Within r2SCAN+rVV10, NH substituting for Te in freestanding monolayer 2H-MoTe₂ (remark: a lower bound, as the guest's own compounds aren't counted; not checked against measurements) is found to have a formation energy of the neutral defect under Mo-rich conditions, with N from N₂ gas and H from H₂ gas of -0.66 eV and a formation energy of the neutral defect under Te-rich conditions, with N from N₂ gas and H from H₂ gas of -0.33 eV. Within r2SCAN, the Σ5 (210)[001] symmetric tilt grain boundary in CsCl-type RuAl (remark: not checked against measurements) is found to have an excess energy of the grain boundary per unit area of 1.198 J m-2 and an areal excess volume of 0.22 Å. O at an interstitial site in amorphous In-Ga-Zn oxide (In:Ga:Zn = 1:3:6 at. ratio) (at a site where it rests at charge 0 as a peroxide ion, with O bonded to Zn at 1.97 Å, In at 2.19 Å, and O bonded to Ga at 1.86 Å, Zn at 2.13 Å, Zn at 2.23 Å, Fermi level at the conduction band minimum, against ½O2) was studied in DD-PBE0 (remark: a learned potential made the glass; not checked against measurements, and a related check on crystals missed; a single hole may be bound too weakly; one site in one model; a lower form of another sort isn't counted), where its defect formation energy, q = -1 equals -0.81 eV. Within PBE0-D3(BJ)/SMD//B3LYP-D4, the aqueous transformation of the reactants HCl and Zn(OH)(OIn(OH)₂(H₂O))(H₂O)₂ into the products InCl(OH)₂(H₂O) and Zn(OH)₂(H₂O)₂ (1 M in pure H2O, no dissociation, no explicit solvent waters) (remark: checked against only a few measurements) is found to have a Δ_rG(25 °C) of -28.6 kJ mol⁻¹.